When the Ga2V3O8 (11-20) surface (No. 186) is calculated with r2SCAN meta-GGA, the surface energy is 1.5 J/m^2.
When the WRu7 (20-21) surface (No. 187) is calculated with r2SCAN meta-GGA, the surface energy is 3.2 J/m^2.